{"compound": "SnCuPF", "space_group": "P4/mmm", "method": "PBE+D3(BJ)", "calculated band gap [eV]": 0.00}
{"compound": "Br3 In1", "system": "ultrathin sheet", "method": "DFT-PBE", "calculated band gap [eV]": 2.86}